Computed values

- ZrNi₅Si (P4/mmm, tetragonal): SOGGA11 N(E) within ~0.4 eV of E_F 0.391 states/eV per atom
- Hf₂MoGa₅ (I4/mmm, tetragonal), Nᵢ× defect, 32-atom cell: r²SCAN+SOC N(E) within ~0.4 eV of E_F 0.432 states/eV per atom
- FeB-type TiSi (Pnma), Pt substituting for Si, 1 in 16: r²SCAN+SOC N(E) within ~0.4 eV of E_F 0.481 states/eV per atom
- Ti6Ge2Si (P31m), neutral Ge vacancy, 54-atom cell: PBEsol N(E) within ~0.4 eV of E_F 0.800 states/eV per atom
- CaFeIrP₂ (I4̄m2, tetragonal), V_Ir× defect, 25-atom cell: LDA N(E) within ~0.4 eV of E_F 0.507 states/eV per atom
- MoPt₂Si₃ (Pmc2₁, orthorhombic), Sn_Si defect (next to 1 Mo, 5 Pt and 2 Si), 1 in 12: HSE06 N(E) within ~0.4 eV of E_F 0.154 states/eV per atom
- ScHf₅N₅ (P1̄, triclinic), S_N defect (site 1 of 3), 1 in 15: BEEF-vdW N(E) within ~0.4 eV of E_F 0.346 states/eV per atom
- Zr₄Ti₇VMo₄ (I4/mmm, tetragonal), middle pair: r²SCAN+D3(BJ)-ATM+SOC N(E) within ~0.4 eV of E_F 1.321 states/eV per atom